DFT results

compound; symmetry; case; method; remark; result
diamond cubic Si; Fd-3m; interstitial Y, net spin 0 μB at charge +3 and 1 μB at charge +2; DFT (r2SCAN); such barriers missed their lab check, and real ones can be far lower; "Marcus capture barrier (electron capture at charge +3) 2.12 eV; classical capture barrier from the configuration-coordinate curves (hole capture at charge +2) 0.01 eV; Marcus capture barrier (hole capture at charge +2) 0.01 eV"
monoclinic HfO2; P21/c; Ir on Hf's site, net spin 0 μB at charge -1 and 1 μB at charge -2; DD-r2SCAN; "a lower electronic state was found; one charge is never the lowest (negative U); one vibration describes it poorly; the host also self-traps holes; such barriers missed their lab check, and real ones can be far lower"; Marcus capture barrier (hole capture at charge -2) 0.66 eV
wurtzite GaN; P63mc; interstitial N, net spin 1 μB at charge +2 and 2 μB at charge +1; DFT (r2SCAN); "one charge would lose its carrier to a band; from an extrapolated curve; such barriers missed their lab check, and real ones can be far lower"; "Marcus capture barrier (electron capture at charge +2) 1.00 eV; Marcus capture barrier (hole capture at charge +1) 0.28 eV"
α-Al2O3; No. 167; iridium-on-aluminum substitution (Ir(Al)), total magnetization (μB): 0 for q = 0, 1 for q = -1; HISS; such barriers missed their lab check, and real ones can be far lower; Marcus capture barrier (electron capture at charge 0) 0.03 eV
Ge-I; -; substitutional copper (Cu(Ge)), total magnetization (μB): 1 for q = -2, 0 for q = -3; DFT (r2SCAN); "one charge would lose its carrier to a band; the carrier changes its orbital on the way; such barriers missed their lab check, and real ones can be far lower"; "Marcus capture barrier (electron capture at charge -2) 0.04 eV; Marcus capture barrier (hole capture at charge -3) 1.28 eV"
4H-SiC; No. 186; iridium in an interstitial position (Ir(i)), total magnetization (μB): 0 for q = +3, 1 for q = +2; hybrid DFT (HSE06); "one charge is never the lowest (negative U); the carrier changes its orbital on the way; such barriers missed their lab check, and real ones can be far lower"; "Marcus capture barrier (electron capture at charge +3) 1.15 eV; classical capture barrier from the configuration-coordinate curves (hole capture at charge +2) 0.23 eV; Marcus capture barrier (hole capture at charge +2) 0.43 eV"
beta-Si3N4; No. 176; platinum-on-silicon substitution (Pt(Si)), total magnetization (μB): 0 for q = 0, 1 for q = -1; DFT (r2SCAN); "a lower electronic state was found; other motions may carry the capture; such barriers missed their lab check, and real ones can be far lower"; Marcus capture barrier (electron capture at charge 0) 2.44 eV